| formula | space group | case | functional | result | observed |
|---|---|---|---|---|---|
| FePtNi2 | R-3m | - | EAM (force field) | elastic modulus C44 50.01 GPa; Poisson's ratio ν_H in the Hill approximation 0.355; polycrystalline longitudinal elastic wave velocity v_l 4.251 km/s; speed of sound (shear waves, polycrystal) 2.013 km/s; Θ_D (elastic) 295.0 K | - |
| tetragonal CdRhGe3 | I4mm, tetragonal | - | PET-OMat-S (machine-learned potential) | elastic modulus C44 12.74 GPa; Poisson's ratio ν_H in the Hill approximation 0.412; polycrystalline longitudinal elastic wave velocity v_l 3.611 km/s; speed of sound (shear waves, polycrystal) 1.396 km/s; Θ_D (elastic) 175.9 K | - |
| cubic tin carbide | F-43m, cubic | at the lattice parameters of TiC | r²SCAN | elastic modulus C44 140.2 GPa; Poisson's ratio ν_H in the Hill approximation 0.365; polycrystalline longitudinal elastic wave velocity v_l 7.232 km/s; speed of sound (shear waves, polycrystal) 3.330 km/s; Θ_D (elastic) 473.0 K | - |
| cubic chromium | Im-3m, cubic | - | LDA | elastic modulus C44 97.84 GPa; Poisson's ratio ν_H in the Hill approximation 0.308; polycrystalline longitudinal elastic wave velocity v_l 7.787 km/s; speed of sound (shear waves, polycrystal) 4.098 km/s; Θ_D (elastic) 617.4 K | C44 = 99 GPa (bcc, 298 K), Poisson's ratio = 0.21 (bcc), longitudinal speed of sound = 6608 m/s (293 K), transverse speed of sound = 3999 m/s (bcc, polycrystal), Debye temperature = 630 K (bcc) |
| Cs3SbAsCl9 | P3m1 | - | PET-OMat-S (machine-learned potential) | elastic modulus C44 5.25 GPa; Poisson's ratio ν_H in the Hill approximation 0.268; polycrystalline longitudinal elastic wave velocity v_l 2.317 km/s; speed of sound (shear waves, polycrystal) 1.305 km/s; Θ_D (elastic) 132.9 K | - |
| trigonal Cd4S2SeTe | P3m1, trigonal | - | PBE | elastic modulus C44 12.30 GPa; Poisson's ratio ν_H in the Hill approximation 0.357; polycrystalline longitudinal elastic wave velocity v_l 3.551 km/s; speed of sound (shear waves, polycrystal) 1.674 km/s; Θ_D (elastic) 181.7 K | - |
| CuCd3 | Pm-3m | - | PBEsol | elastic modulus C44 20.19 GPa; Poisson's ratio ν_H in the Hill approximation 0.396; polycrystalline longitudinal elastic wave velocity v_l 3.375 km/s; speed of sound (shear waves, polycrystal) 1.402 km/s; Θ_D (elastic) 180.9 K | - |
| NaCuI2 | P4/mmm | - | PBE | elastic modulus C44 10.83 GPa | - |
| SnSi4C5 | I-4 | - | SevenNet-l3i5 (machine-learned potential) | elastic modulus C44 176.3 GPa; Poisson's ratio ν_H in the Hill approximation 0.234; theoretical Vickers hardness (H_v, empirical model) 18.58 GPa; polycrystalline longitudinal elastic wave velocity v_l 9.170 km/s; speed of sound (shear waves, polycrystal) 5.404 km/s; Θ_D (elastic) 790.5 K | - |
| tetragonal Tl3BrI2 | P4/mmm, tetragonal | - | PET-OMAD-S (machine-learned potential) | elastic modulus C44 7.06 GPa | - |
| tetragonal NbSiP | P4/nmm, tetragonal | - | PET-OMat-S (machine-learned potential) | elastic modulus C44 86.46 GPa; Poisson's ratio ν_H in the Hill approximation 0.240; polycrystalline longitudinal elastic wave velocity v_l 7.608 km/s; speed of sound (shear waves, polycrystal) 4.449 km/s; Θ_D (elastic) 591.2 K | - |
| hexagonal ordered Zr0.5Ti0.5C | P-6m2, hexagonal | - | PET-OMAD-S (machine-learned potential) | elastic modulus C44 188.8 GPa; Poisson's ratio ν_H in the Hill approximation 0.217; polycrystalline longitudinal elastic wave velocity v_l 8.386 km/s; speed of sound (shear waves, polycrystal) 5.044 km/s; Θ_D (elastic) 741.0 K | - |
| hexagonal K3Cl2I | P-6m2, hexagonal | - | SevenNet-l3i5+D3(BJ) (machine-learned potential) | elastic modulus C44 8.21 GPa | - |
| tetragonal ordered PbS0.2Te0.8 | I4/mmm, tetragonal | - | PET-OMAD-S (machine-learned potential) | elastic modulus C44 7.76 GPa | - |
| trigonal GeSSe | P3m1, trigonal | - | rev-vdW-DF2 | elastic modulus C44 10.32 GPa | - |
| hexagonal VMoP2 | P-6m2, hexagonal | - | MACE-MPA-0 (machine-learned potential) | elastic modulus C44 110.2 GPa | - |